Relaxed structures from a DFT study of these cases:
- C on O's site with added H near the interface of amorphous HfO2 on amorphous InGaZn4O7
- C on O's site near the interface of amorphous HfO2 on amorphous InGaZn4O7

They can include metastable forms and reference structures, such as a clean host or a free molecule. Learned potentials proposed many of the starting structures, and made any amorphous part.

A periodic cell (CGa11Hf40In11O156Zn44, charge +6), relaxed in HSE06:
263
Lattice="11 0 0 0 11 0 0 0 26.5684" pbc="T T T"
O 5.067 2.7 0.042
Zn 10.075 0.368 0.08
O 4.606 8.631 0.188
O 2.982 6.443 0.641
O 0.017 7.209 0.564
O 9.55 9.561 0.878
In 1.456 2.472 1.016
Zn 7.355 7.003 1.249
O 6.171 5.45 1.441
O 5.497 10.927 1.441
Zn 3.527 0.133 1.53
O 1.233 4.461 1.497
Zn 2.72 8.206 1.48
Zn 5.997 1.888 1.569
O 2.017 9.916 1.603
In 7.735 10.4 1.716
O 10.867 1.306 1.929
O 7.955 1.439 1.994
Zn 4.401 5.91 2.09
O 3.003 1.849 2.166
Zn 10.326 8.099 2.195
O 6.795 8.585 2.235
O 9.053 3.944 2.66
O 8.761 7.062 2.748
Zn 5.045 9.096 2.695
Ga 9.438 2.181 2.752
Zn 7.084 4.326 2.756
Zn 0.858 10.784 2.839
O 3.866 7.593 3.017
O 5.705 3.03 3.102
Zn 1.626 5.099 3.236
O 3.559 5.142 3.702
O 0.398 6.562 3.662
In 3.71 2.92 3.78
O 10.716 9.356 3.818
In 9.391 5.536 3.935
Zn 7.771 8.329 3.982
O 7.765 10.381 3.973
O 4.511 10.266 4.125
O 1.685 3.309 4.444
O 1.806 0.418 4.506
Zn 6.086 0.289 4.562
O 9.998 1.67 4.578
O 7.347 4.915 4.659
Zn 9.513 10.704 4.699
Ga 3.585 6.878 4.791
Ga 0.547 8 4.834
Ga 3.007 10.176 5.135
Ga 0.833 1.794 5.209
Zn 6.167 3.448 5.244
O 2.342 8.436 5.204
O 4.92 1.912 5.259
O 10.158 4.829 5.713
O 8.151 7.56 5.715
O 5.06 7.443 5.791
Zn 1.159 4.55 5.946
Zn 6.584 6.182 6.001
Zn 9.504 3.045 6.13
O 2.5 5.928 6.176
O 0.061 7.557 6.518
O 6.364 10.816 6.527
O 5.355 4.561 6.726
O 0.37 10.975 6.692
O 0.445 2.76 6.766
Zn 5.403 9.044 6.802
O 9.193 10.566 6.781
O 7.828 2.502 6.88
O 3.652 10.416 6.925
Zn 4.796 1.065 6.964
In 9.615 6.227 7.211
Ga 7.689 0.736 7.348
Zn 1.907 7.518 7.32
Zn 8.291 8.7 7.254
C 10.416 10.743 7.422
Zn 3.787 5.259 7.564
O 7.639 5.657 7.784
In 6.611 3.877 8.281
O 6.626 8.619 8.347
O 5.261 2.154 8.464
Zn 0.601 3.311 8.644
O 1.574 8.935 8.581
Ga 2.727 10.307 8.555
O 10.484 4.94 8.67
O 3.399 6.822 8.736
O 9.266 7.756 8.712
O 10.389 10.652 8.675
O 2.434 4.155 8.874
O 7.785 0.492 9.132
Zn 3.466 2.577 9.219
O 2.267 0.949 9.28
In 7.036 6.716 9.492
In 10.781 8.748 9.747
O 4.09 10.007 9.804
O 5.654 5.092 9.862
Zn 4.318 8.084 9.883
O 10.81 2.035 10.016
Zn 8.934 1.682 10.134
O 7.66 3.157 10.144
In 7.147 9.733 10.137
Zn 6.195 1.822 10.191
Ga 10.22 5.726 10.271
In 2.433 5.849 10.312
Ga 0.952 0.652 10.526
O 0.604 6.916 10.599
O 8.502 6.136 10.919
O 6.081 8.047 10.891
O 4.287 2.321 10.981
O 8.924 9.135 11.184
O 0.831 9.93 11.19
O 6.382 0.292 11.312
Zn 4.856 4.271 11.384
In 4.274 0.148 11.507
Zn 8.287 4.288 11.584
O 10.514 4.509 11.667
O 3.548 7.503 11.653
O 2.816 4.611 11.919
Zn 10.726 2.671 11.975
Zn 1.927 8.49 12.163
O 1.22 1.435 12.289
O 9.142 1.54 12.389
Zn 2.806 2.621 12.381
Zn 8.349 7.574 12.408
Zn 9.24 10.52 12.504
Ga 5.11 7.994 12.685
O 4.976 9.816 13.004
Zn 0.196 5.598 13.118
Zn 6.471 0.122 13.289
O 3.926 1.154 13.33
O 5.056 4.208 13.347
O 6.682 7.179 13.394
O 8.219 4.157 13.496
O 1.334 7.109 13.504
Zn 1.068 10.942 13.678
Zn 3.249 5.036 13.822
Zn 6.561 5.226 13.848
O 9.544 6.677 13.802
O 7.816 9.956 13.833
O 2.368 9.495 13.931
Ga 8.422 2.362 14.011
O 10.406 9.985 13.996
O 6.637 1.889 14.085
Zn 10.717 8.112 14.345
O 2.673 3.137 14.356
O 10.869 4.228 14.589
O 4.545 7.761 14.576
Zn 3.914 10.525 14.601
Hf 4.809 2.461 14.72
Hf 2.541 7.758 15.141
O 9.657 1.728 15.302
Hf 0.992 2.684 15.288
Hf 9.22 5.266 15.325
O 1.347 0.702 15.481
O 2.817 5.784 15.544
Hf 8.9 10.275 15.508
O 7.209 5.864 15.617
Hf 6.443 7.748 15.573
O 4.712 0.803 15.968
O 8.403 8.404 16.003
O 0.7 8.006 16.057
O 8.145 3.744 16.18
O 4.894 3.889 16.151
O 7.597 0.521 16.451
O 3.006 9.04 16.737
O 1.724 3.36 16.935
O 5.83 9.214 16.878
O 10.354 9.98 16.884
O 9.764 6.052 17.043
O 5.373 6.675 17.03
Hf 1.374 10.327 17.072
Hf 8.713 2.116 17.282
Hf 3.255 4.801 17.288
Hf 6.538 4.756 17.387
Hf 5.807 0.149 17.578
Hf 10.343 7.917 17.608
O 10.182 3.554 18.112
Hf 4.397 8.059 18.114
O 1.855 0.815 18.215
O 7.21 2.985 18.332
O 10.124 1.085 18.385
O 2.945 6.492 18.39
O 4.842 4.461 18.565
Hf 0.795 2.397 18.714
O 7.635 5.896 18.732
O 0.817 9.106 18.698
O 7.42 0.409 18.912
O 8.892 8.634 18.895
O 4.584 10.034 18.861
O 5.077 1.626 19.212
O 2.267 3.989 19.249
Hf 9.491 5.134 19.247
O 0.114 6.608 19.165
Hf 9.188 10.638 19.6
O 5.52 7.537 19.768
Hf 4.183 3.394 20.14
Hf 1.694 5.76 20.223
Hf 7.598 7.666 20.18
Hf 7.112 2.071 20.287
Hf 4.334 0.11 20.536
O 8.556 3.682 20.457
Hf 1.139 9.039 20.635
O 0.534 2.118 20.666
O 2.369 10.566 20.808
O 8.844 1.177 20.859
O 10.839 4.727 20.851
O 2.583 7.61 20.871
O 8.898 6.439 20.976
O 10.659 10.357 21.049
O 8.086 9.551 21.081
O 3.349 1.86 21.182
O 5.871 3.477 21.2
O 3.514 5.073 21.286
O 6.095 0.614 21.448
Hf 9.841 2.762 21.697
Hf 4.656 7.364 21.674
O 4.735 9.459 21.745
Hf 1.651 1.053 22.041
O 6.697 7.91 22.113
O 10.947 7.95 22.095
O 1.331 5.868 22.409
Hf 10.124 5.963 22.535
Hf 6.63 9.975 22.508
O 5.703 5.888 22.704
O 7.875 2.576 22.806
O 1.724 3.119 23.03
Hf 9.976 9.887 22.979
O 10.846 1.21 23.101
Hf 6.491 4.105 23.069
O 1.325 9.74 23.076
Hf 2.885 4.655 23.211
O 10.227 3.952 23.33
O 3.6 7.347 23.413
O 8.258 10.906 23.431
O 8.227 5.541 23.546
Hf 1.552 7.653 23.51
O 2.649 0.862 23.825
O 4.579 3.562 23.778
O 8.855 8.312 23.804
Hf 7.061 7.156 24.112
O 5.661 0.824 24.444
O 6.024 8.991 24.378
O 10.936 6.809 24.539
Hf 7.711 1.444 24.633
Hf 0.406 2.617 24.633
O 2.381 5.78 24.843
Zn 9.005 4.26 24.999
O 10.671 9.865 24.954
Hf 1.8 10.484 25.037
Hf 4.001 2.041 25.06
O 7.178 3.539 25.061
O 5.616 6.155 25.301
O 2.223 8.517 25.293
O 9.489 1.87 25.415
Hf 3.935 7.211 25.527
O 2.266 3.074 25.631
Hf 9.792 8.172 25.747
O 10.776 4.206 25.824
Hf 5.532 10.292 25.91
O 3.602 0.149 26.017
O 0.864 1.008 26.019
O 8.046 7.241 26.02
O 7.422 10.968 26.168
Zn 5.926 4.442 26.321
Hf 1.053 5.642 26.441

A periodic cell (Ga11Hf40In11O157Zn44), relaxed in r2SCAN:
263
Lattice="11 0 0 0 11 0 0 0 26.5684" pbc="T T T"
O 4.578 8.626 0.128
Zn 9.932 0.605 0.226
O 0.014 7.134 0.536
O 3.036 6.399 0.629
O 9.497 9.447 0.854
In 1.73 2.379 0.982
Zn 7.287 6.889 1.277
O 5.53 10.991 1.334
Zn 2.963 8.248 1.443
Zn 5.412 1.969 1.51
O 1.337 4.392 1.483
O 6.177 5.21 1.511
O 8.672 1.19 1.637
O 2.16 9.919 1.652
In 7.64 10.38 1.672
O 0.279 1.437 2.125
O 3.428 1.897 2.096
Zn 4.361 5.732 2.068
Zn 10.333 8.071 2.158
Zn 3.74 10.896 2.18
O 6.673 8.49 2.26
O 8.772 6.998 2.658
Ga 9.702 2.13 2.815
O 9.122 3.849 2.778
Zn 7.135 3.965 2.75
Zn 0.88 10.722 2.812
O 3.834 7.418 3.01
O 6.167 2.321 3.247
Zn 1.513 5.04 3.257
Zn 5.232 8.649 3.496
O 3.525 4.955 3.688
O 0.358 6.534 3.777
O 10.752 9.347 3.791
Zn 7.888 8.343 3.879
O 7.776 10.37 3.869
In 3.448 2.779 3.976
In 9.258 5.547 4.026
O 4.461 10.344 4.033
O 2.081 0.681 4.205
Zn 6.109 0.554 4.351
O 1.455 3.311 4.463
O 10.001 1.571 4.647
O 7.212 4.841 4.57
Ga 3.502 6.758 4.771
Zn 9.486 10.613 4.81
Ga 0.582 8.031 4.87
O 2.382 8.455 5.15
Ga 2.873 10.286 5.156
Ga 0.816 1.662 5.31
Zn 6.178 3.362 5.319
O 4.709 2.075 5.42
O 5.135 7.549 5.429
O 8.233 7.393 5.542
O 10.088 4.843 5.807
Zn 6.554 6.159 5.925
Zn 1.066 4.509 5.987
Zn 9.489 2.995 6.158
O 2.456 5.89 6.152
O 0.988 10.918 6.165
O 6.316 10.903 6.316
Zn 5.308 9.125 6.65
O 7.746 2.43 6.73
O 5.362 4.638 6.747
O 0.124 7.761 6.658
O 9.132 10.335 6.741
O 0.386 2.756 6.848
O 3.706 10.403 6.851
Zn 4.853 1.07 7.038
Zn 8.064 8.684 6.997
Ga 7.803 0.589 7.182
In 9.658 6.273 7.299
Zn 1.97 7.402 7.465
Zn 3.689 5.028 7.554
O 0.908 10.967 7.614
O 7.66 5.646 7.717
O 6.463 8.547 8.127
In 6.682 3.831 8.23
In 10.649 9.355 8.317
Ga 2.723 10.323 8.448
O 5.218 2.197 8.546
O 9.12 7.925 8.586
Zn 0.556 3.399 8.709
O 3.372 6.615 8.69
O 10.607 5.144 8.821
O 1.723 8.82 8.823
O 2.43 4.108 8.871
O 7.729 0.377 9.013
Zn 3.423 2.538 9.312
In 7.131 6.778 9.391
O 2.461 0.817 9.538
O 4.29 9.961 9.581
Zn 4.111 8.052 9.671
O 7.929 2.995 9.826
Zn 9.162 1.445 9.983
In 6.627 9.778 9.954
Zn 6.414 1.744 10.055
O 6.06 4.889 10.141
O 10.355 10.552 10.127
O 0.054 2.179 10.175
Ga 0.889 0.524 10.438
In 2.321 5.769 10.388
Ga 10.292 5.897 10.479
O 0.678 7.08 10.742
O 5.886 7.872 10.661
O 8.515 6.214 10.938
O 6.059 0.368 11.236
O 3.974 2.337 11.156
Zn 7.772 4.34 11.227
Zn 4.837 4.113 11.422
In 3.913 0.163 11.452
O 3.385 7.471 11.503
Zn 1.669 8.477 11.735
O 7.911 9.336 11.704
O 10.94 4.7 11.757
O 1.716 10.498 11.825
Zn 9.435 10.448 11.922
Zn 10.601 2.86 12.031
O 2.942 4.674 12.031
O 9.131 1.468 12.093
Ga 4.994 7.909 12.349
Zn 8.114 7.55 12.466
Zn 2.653 2.668 12.577
O 4.742 9.673 12.762
Zn 6.553 10.611 12.979
O 8.137 4.006 13.096
Zn 0.277 5.9 13.218
O 0.899 2.05 13.305
O 5.222 4.071 13.359
O 6.293 7.076 13.393
O 3.751 1.037 13.503
O 1.338 7.637 13.518
Ga 8.251 2.224 13.593
Zn 1.003 0.084 13.66
O 9.483 6.828 13.721
O 10.168 10.136 13.719
Zn 3.561 5.096 13.831
O 6.577 1.522 13.861
Zn 6.715 5.11 13.897
Zn 10.604 8.343 14.31
O 2.949 3.286 14.54
O 7.165 9.578 14.501
Zn 4.039 10.374 14.644
Hf 4.891 2.287 14.681
O 10.902 4.667 14.821
O 9.218 1.566 15.047
O 4.375 8.403 15.041
O 1.992 10.133 15.064
Hf 1.082 3.084 15.201
Hf 2.363 7.941 15.335
O 3.002 6.012 15.396
Hf 8.806 10.375 15.386
Hf 6.412 7.916 15.521
Hf 9.331 5.788 15.595
O 7.243 5.993 15.574
O 0.417 7.493 15.963
O 8.667 8.19 16.048
O 4.833 0.76 16.067
O 5.166 3.86 16.062
O 8.407 4.028 16.225
O 0.679 1.53 16.331
O 10.451 9.955 16.463
O 7.708 0.431 16.682
O 1.916 3.738 16.963
O 5.252 6.543 16.995
Hf 8.89 2.196 17.078
Hf 3.539 4.944 17.099
O 5.984 9.088 17.129
Hf 1.333 10.611 17.074
O 2.628 8.855 17.22
Hf 6.623 4.705 17.334
O 9.767 6.128 17.501
Hf 10.279 8.113 17.576
Hf 5.903 0.096 17.692
O 10.233 3.553 18.14
Hf 4.378 8.031 18.128
O 7.309 2.84 18.198
O 2.139 0.872 18.347
O 10.073 1.037 18.322
O 3 6.354 18.437
Hf 0.957 2.462 18.486
O 4.905 4.312 18.531
O 0.333 9.602 18.695
O 7.525 5.855 18.816
O 8.764 8.694 18.858
O 4.566 9.991 18.877
O 7.364 0.19 19.143
O 5.117 1.569 19.247
Hf 9.405 5.07 19.296
O 2.242 3.862 19.444
O 0.412 7.106 19.374
Hf 9.31 10.649 19.596
O 5.506 7.51 19.766
Hf 4.152 3.3 20.098
Hf 1.796 5.769 20.16
Hf 7.587 7.664 20.156
Hf 7.121 1.978 20.275
O 8.517 3.631 20.424
Hf 4.304 0.025 20.55
O 0.538 2.063 20.531
Hf 1.028 8.846 20.455
O 2.363 10.375 20.709
O 10.851 4.781 20.756
O 2.671 7.649 20.8
O 8.889 1.152 20.866
O 8.925 6.45 20.933
O 10.799 10.401 21.107
O 3.314 1.733 21.21
O 5.863 3.426 21.159
O 3.608 5.153 21.227
O 8.304 9.479 21.25
O 6.096 0.563 21.487
Hf 9.925 2.738 21.611
Hf 4.646 7.337 21.651
O 4.73 9.427 21.791
Hf 1.533 0.845 21.854
O 6.697 7.884 22.065
O 10.905 7.993 22.09
O 1.351 5.939 22.343
Hf 10.15 5.955 22.515
Hf 6.657 9.935 22.527
O 7.867 2.546 22.76
O 5.697 5.885 22.751
Hf 9.913 9.844 22.918
O 10.801 1.252 22.996
O 1.746 3.282 23.01
Hf 6.505 4.071 23.001
O 1.384 9.754 23.102
O 10.248 3.958 23.238
Hf 2.939 4.754 23.154
O 3.56 7.295 23.392
O 8.246 10.899 23.44
O 8.232 5.516 23.494
Hf 1.516 7.704 23.506
O 4.585 3.544 23.671
O 2.354 0.989 23.809
O 8.788 8.275 23.825
Hf 7.054 7.115 24.112
O 5.628 0.802 24.348
O 6.005 8.952 24.362
Hf 0.485 2.574 24.54
O 10.912 6.795 24.473
Hf 7.688 1.432 24.604
O 2.379 5.745 24.85
Hf 3.947 1.987 24.861
Zn 9.043 4.151 24.924
O 10.636 9.792 24.892
O 7.157 3.538 25.01
Hf 1.73 10.481 25.057
O 9.476 1.965 25.274
O 5.601 6.14 25.341
O 2.186 8.495 25.308
Hf 3.913 7.186 25.498
O 2.288 3.021 25.623
O 10.829 4.184 25.742
Hf 9.753 8.151 25.757
O 3.563 0.137 25.861
Hf 5.454 10.301 25.891
O 0.743 0.978 26.047
O 8.005 7.165 26.039
O 7.393 10.953 26.086
Zn 5.931 4.425 26.266
O 4.953 2.758 26.431
Hf 1.079 5.577 26.448

A periodic cell (Ga11Hf40In11O157Zn44), relaxed in r2SCAN:
263
Lattice="11 0 0 0 11 0 0 0 26.5684" pbc="T T T"
O 4.546 8.621 0.132
Zn 9.933 0.65 0.271
O 0.009 7.115 0.529
O 3.025 6.381 0.632
O 9.481 9.421 0.847
In 1.714 2.352 0.999
Zn 7.261 6.859 1.264
O 5.506 10.978 1.339
Zn 2.904 8.224 1.434
Zn 5.361 1.953 1.543
O 1.328 4.366 1.497
O 6.15 5.184 1.528
In 7.63 10.355 1.643
O 8.644 1.185 1.663
O 2.121 9.903 1.651
O 0.244 1.404 2.115
Zn 4.331 5.715 2.08
O 3.375 1.843 2.159
Zn 10.316 8.048 2.151
O 6.63 8.461 2.233
Zn 3.714 10.849 2.178
O 8.749 6.973 2.638
O 9.116 3.833 2.791
Zn 7.127 3.934 2.757
Ga 9.691 2.111 2.851
Zn 0.868 10.705 2.853
O 3.765 7.409 3.021
O 6.141 2.3 3.27
Zn 1.482 5 3.278
Zn 5.183 8.642 3.461
O 3.5 4.927 3.699
O 0.356 6.529 3.749
Zn 7.844 8.311 3.847
O 10.719 9.319 3.79
O 7.76 10.328 3.817
In 3.384 2.754 4.025
In 9.239 5.544 4.028
O 4.432 10.351 4.032
Zn 6.124 0.534 4.306
O 1.909 0.563 4.34
O 1.404 3.26 4.5
O 7.203 4.798 4.576
O 9.96 1.553 4.684
Ga 3.491 6.728 4.775
Ga 0.581 8.017 4.846
Zn 9.441 10.591 4.771
O 2.367 8.468 5.24
Zn 6.132 3.348 5.328
Ga 2.933 10.292 5.274
O 5.155 7.498 5.367
Ga 0.758 1.589 5.461
O 4.65 2.085 5.467
O 8.203 7.371 5.508
O 10.085 4.861 5.803
Zn 6.565 6.125 5.915
Zn 1.061 4.497 5.996
O 2.439 5.89 6.148
Zn 9.463 3.032 6.155
O 6.399 10.925 6.226
O 0.087 7.753 6.617
Zn 5.466 9.043 6.563
O 7.733 2.459 6.741
O 9.063 10.3 6.703
O 0.411 10.989 6.689
O 1.874 0.177 6.811
O 5.353 4.66 6.768
O 0.345 2.794 6.899
O 4.002 10.248 6.882
Zn 4.94 1.03 7.032
Zn 8.063 8.629 6.985
Ga 7.817 0.618 7.165
In 9.687 6.27 7.324
Zn 1.966 7.518 7.392
Zn 3.683 5.101 7.564
O 7.682 5.649 7.723
In 6.678 3.846 8.238
O 6.479 8.537 8.155
In 10.608 9.474 8.159
Ga 2.869 10.37 8.388
O 5.235 2.185 8.542
O 9.145 7.952 8.568
O 1.627 9.046 8.618
Zn 0.586 3.437 8.746
O 3.314 6.726 8.66
O 2.468 4.154 8.887
O 10.627 5.164 8.851
O 7.736 0.393 8.995
Zn 3.433 2.545 9.28
O 2.409 0.864 9.386
In 7.175 6.79 9.398
Zn 4.178 8.061 9.673
O 4.282 9.982 9.652
O 7.952 3.01 9.822
Zn 9.194 1.477 9.971
Zn 6.445 1.746 10.042
In 6.668 9.792 9.965
O 10.352 10.615 10.03
O 6.072 4.897 10.15
O 0.096 2.207 10.199
Ga 0.919 0.525 10.379
In 2.342 5.805 10.386
Ga 10.33 5.952 10.495
O 0.72 7.145 10.691
O 5.92 7.884 10.675
O 8.545 6.234 10.95
O 3.935 2.322 11.143
O 6.09 0.386 11.244
Zn 7.796 4.356 11.222
Zn 4.841 4.093 11.412
In 3.943 0.175 11.486
O 3.411 7.494 11.503
Zn 1.692 8.498 11.75
O 7.951 9.354 11.704
O 10.985 4.744 11.764
O 1.734 10.524 11.787
Zn 9.476 10.473 11.887
Zn 10.624 2.894 12.029
O 2.968 4.691 12.021
O 9.154 1.485 12.086
Ga 5.016 7.922 12.361
Zn 8.137 7.568 12.477
Zn 2.644 2.687 12.575
O 4.777 9.686 12.784
Zn 6.585 10.619 12.986
O 8.157 4.016 13.092
O 0.901 2.068 13.317
Zn 0.293 5.907 13.255
O 5.235 4.061 13.352
O 6.315 7.083 13.398
O 3.752 1.044 13.515
O 1.35 7.649 13.518
Zn 1.022 0.101 13.644
Ga 8.262 2.232 13.581
O 9.501 6.839 13.729
O 10.19 10.146 13.699
Zn 3.576 5.101 13.826
O 6.59 1.528 13.866
Zn 6.722 5.113 13.884
Zn 10.616 8.358 14.321
O 2.954 3.298 14.54
O 7.193 9.577 14.506
Hf 4.899 2.294 14.682
Zn 4.057 10.38 14.663
O 10.904 4.674 14.837
O 9.218 1.564 15.043
O 4.392 8.405 15.044
O 2 10.14 15.057
Hf 1.087 3.092 15.21
Hf 2.379 7.949 15.335
O 3.011 6.017 15.391
Hf 8.823 10.407 15.371
Hf 6.43 7.915 15.529
Hf 9.322 5.797 15.601
O 7.236 5.981 15.574
O 0.44 7.51 15.972
O 4.845 0.762 16.07
O 5.168 3.861 16.064
O 8.678 8.151 16.051
O 8.409 4.026 16.232
O 0.675 1.536 16.333
O 10.445 9.954 16.454
O 7.718 0.43 16.689
O 1.924 3.738 16.972
O 5.258 6.544 17
Hf 8.89 2.198 17.086
Hf 3.542 4.948 17.097
O 5.996 9.087 17.135
Hf 1.333 10.611 17.07
O 2.644 8.867 17.216
Hf 6.624 4.7 17.338
O 9.783 6.118 17.505
Hf 10.276 8.107 17.574
Hf 5.909 0.095 17.697
O 10.234 3.546 18.149
Hf 4.382 8.031 18.13
O 7.309 2.836 18.204
O 2.141 0.869 18.342
O 10.074 1.031 18.326
O 2.998 6.355 18.435
Hf 0.959 2.458 18.493
O 4.902 4.308 18.533
O 0.338 9.595 18.687
O 7.528 5.854 18.814
O 8.765 8.692 18.864
O 4.574 9.99 18.88
O 7.363 0.191 19.151
O 5.117 1.568 19.255
Hf 9.405 5.066 19.301
O 0.406 7.1 19.381
O 2.236 3.857 19.456
Hf 9.307 10.647 19.597
O 5.504 7.504 19.77
Hf 4.148 3.295 20.101
Hf 1.792 5.766 20.163
Hf 7.584 7.66 20.16
Hf 7.117 1.974 20.29
O 8.514 3.626 20.43
O 0.538 2.054 20.536
Hf 1.025 8.841 20.454
Hf 4.301 0.021 20.553
O 2.359 10.373 20.7
O 10.846 4.772 20.762
O 2.667 7.647 20.797
O 8.886 1.145 20.875
O 8.92 6.444 20.938
O 10.793 10.395 21.106
O 3.309 1.727 21.216
O 5.854 3.423 21.169
O 3.605 5.155 21.226
O 8.297 9.472 21.255
O 6.092 0.553 21.495
Hf 9.925 2.733 21.612
Hf 4.637 7.329 21.653
O 4.721 9.419 21.795
Hf 1.529 0.832 21.86
O 6.689 7.872 22.066
O 10.895 7.993 22.093
O 1.343 5.939 22.341
Hf 10.142 5.946 22.523
Hf 6.648 9.92 22.532
O 7.851 2.537 22.766
O 5.681 5.878 22.763
Hf 9.897 9.835 22.914
O 10.793 1.246 22.999
O 1.743 3.289 23.029
Hf 6.494 4.063 23.014
O 1.398 9.753 23.094
O 10.237 3.949 23.242
Hf 2.938 4.761 23.158
O 3.545 7.28 23.394
O 8.232 10.889 23.446
O 8.215 5.501 23.499
Hf 1.501 7.702 23.509
O 4.572 3.542 23.689
O 2.339 0.993 23.818
O 8.769 8.268 23.825
Hf 7.041 7.104 24.118
O 5.606 0.806 24.365
O 5.986 8.942 24.367
Hf 0.475 2.569 24.544
O 10.895 6.78 24.461
Hf 7.673 1.421 24.61
Hf 3.926 1.988 24.875
Zn 9.025 4.138 24.932
O 2.365 5.736 24.857
O 10.637 9.761 24.874
O 7.134 3.524 25.023
Hf 1.714 10.473 25.056
O 9.458 1.961 25.282
O 2.172 8.486 25.31
O 5.588 6.131 25.355
Hf 3.899 7.177 25.502
O 2.264 3.015 25.646
O 10.809 4.174 25.749
Hf 9.744 8.135 25.755
O 3.539 0.134 25.87
Hf 5.428 10.294 25.895
O 0.724 0.966 26.043
O 7.997 7.141 26.035
O 7.369 10.941 26.087
Zn 5.904 4.408 26.279
O 4.909 2.753 26.466
Hf 1.072 5.549 26.459
